DFT results

orthorhombic Mg7N6Si in Ibam, T/K = 300 | r²SCAN | a-axis phonon thermal conductivity κ_ph: 8.8 W/(m·K) | b-direction phonon thermal conductivity k_ph: 9.1 W/(m·K) | κ_L,c: 7.3 W/(m·K)
AgAlS2 in Pna21 | r²SCAN | vibrational free energy at 50 K: 42 meV atom⁻¹ | vibrational free energy at 100 K: 37 meV atom⁻¹ | vibrational free energy at 200 K: 19 meV atom⁻¹ | vibrational free energy at 298 K: -9 meV atom⁻¹ | vibrational free energy at 600 K: -134 meV atom⁻¹ | vibrational free energy at 1000 K: -358 meV atom⁻¹